Computed values

Task: estimate the EAM (force field) result for the (11-20) facet of Fe2CoNi in #160 (7.4 Å film) (remark: doubtful: the cells may differ in a second way, such as a distortion that only some of them made, so their differences needn't come from the stated change).
Answer: surface energy 1.92 J/m²

Task: estimate the r2SCAN meta-GGA result for the (100) facet of V2WSi2 in #127 (9.7 Å film).
Answer: work function 4.71 eV